First-principles data

| Crystal | Case | Functional | Remark | Result |
|---|---|---|---|---|
| transition state of the gas-phase insertion MoCp2Cl2 + SiCl2 → Mo(SiCl3)Cp2Cl | singlet pathway | ωB97X-D3(BJ) | spin-contaminated | bond-breaking Mo···Cl distance 2.97 Å; Mayer bond order of the breaking Mo–Cl bond 0.33; forming Mo–Si bond length 3.22 Å; Mayer's bond order for the nascent molybdenum-silicon bond 0.37; forming Si–Cl bond length 2.17 Å; Mayer's bond order for the nascent silicon-chlorine bond 0.90 |
| baddeleyite-type hafnia | point defect H_O, H relaxed away from the three-coordinate oxygen site, -1 charge state | r2SCAN + T-matrix | not checked against measurements; the defect's scattering is probably a little low; a charged defect's resonance can depend on the cell's size; the change in the bonds probably reaches beyond the atoms calculated; the host's anharmonic force constants fit less well than usual | lowest resonance frequency in phonon scattering from the phase shifts, including broad resonances 2.3 THz |
| aluminum nitride | nearest-neighbor V_Al–Si_Al pair, spin state with total moment 2 μB for defect charge 0 and 1 μB for defect charge -1 | HSE06 + one-dimensional multiphonon theory | the carrier moves to other atoms on the way, and a lower barrier may exist; the carrier changes its orbital on the way; from an extrapolated curve; other routes probably dominate; such values missed their lab check badly, and real capture can be far faster | σp(T = 300 K) for direct multiphonon capture of a hole at a defect of charge -1 3.2e-20 cm²; σp(T = 150 K) for direct multiphonon capture of a hole at a defect of charge -1 4.1e-20 cm²; σp(T = 450 K) for direct multiphonon capture of a hole at a defect of charge -1 4.7e-20 cm²; direct multiphonon rate coefficient for hole capture at room temperature into the defect with initial charge q = -1 2.9e-13 cm³/s; thermal activation energy of σp near 300 K, hole capture by the defect in charge state -1 0.01 eV |
| amorphous SiO2 with an OH coverage of 4.1 nm⁻² | etch step (*O)2Si(OH)2 + HF(g) + NH3(g) → (*O)SiF(OH)2 + *OH + NH3(g) (HF breaking the Si-O back bond, with NH3 as the proton's relay), one Si at the site coordinated before the step to O at 1.60, 1.63, 1.64 and 1.64 Å, 1.45 nm² simulation cell | ωB97M-V//r2SCAN+rVV10 | r2SCAN+rVV10 missed its lab check on barriers; a better way to the gas may need less; a higher saddle may lie on the way; one patch of a glass that a learned potential made; one site of one small amorphous model; the saddle covers only a later part of the step; the surface is metastable, as it has a lower form | overall energy barrier, desorption included (largest energy rise from any state to any later state) 1.10 eV |
| a-ZrSiO4 | one Ar atom, static, min.-energy site, 1 cell, d(center–nearest atom) = 2.8 Å in pristine glass, min. contact d(Ar···O) = 2.91 Å | r2SCAN+rVV10 | a learned potential made the glass | maximum guest harmonic frequency in the frozen-host approximation 140 cm⁻¹; 2nd largest harmonic wavenumber of the guest species with the host immobilized 90 cm⁻¹; harmonic vibrational frequency of the guest's 3rd highest mode with the glass atoms frozen 50 cm⁻¹ |
| Al(CH3)3Cl(ads) → Al(CH3)3(ads) + Cl(ads) on Al3Ta(110) (Al termination, C precoverage 8.6 nm⁻²) | supercell area of 1.4 nm² | optB88-vdW//rev-vdW-DF2 | the same calculation in rev-vdW-DF2 missed its lab check on clean surfaces' barriers; the layer has a lower arrangement that the search missed; the surface itself rearranges; counts from the reactant's rearranged layer; may include a further rebuilding of the surface; the clean surface's value is doubtful | transition-state energy relative to that on the clean surface, both referenced to the gas phase -0.82 eV |
| gaseous InCl2(SMe) | name: dichloro(methanethiolato)indium | G0W0@ωB97X-D3(BJ)//ωB97X-D3(BJ) | not checked against measurements | electron binding energy of occupied level 8, numbered downward from the highest with degenerate levels taken together 15.6 eV; electron binding energy of occupied level 9, numbered downward from the highest with degenerate levels taken together 20.6 eV; electron binding energy of occupied level 10, numbered downward from the highest with degenerate levels taken together 24.2 eV; electron binding energy of occupied level 11, numbered downward from the highest with degenerate levels taken together 24.7 eV; electron binding energy of occupied level 12, numbered downward from the highest with degenerate levels taken together 25.9 eV; electron binding energy of occupied level 13, numbered downward from the highest with degenerate levels taken together 25.9 eV |
| Ge(100)-(2×1), with one OH and one H on each dimer, and every OH on the same side of the row | Cl atom (in Cl3Si; bonded to Si; one of 3 alike) of reacted SiHCl3 (split into Cl3HOSi (with OH from the slab, with no bond to the surface) and H (on Ge)), coverage 0.78 per nm² | r2SCAN on r2SCAN+rVV10 geometries | other products may be lower | Bader charge on Cl in the ground state -0.75 e; Bader charge of Cl with the core hole (hole charge included) 0.03 e; change in adsorbate Bader electron population from the ground state to the core-hole state (overestimates electron transfer) 0.10 |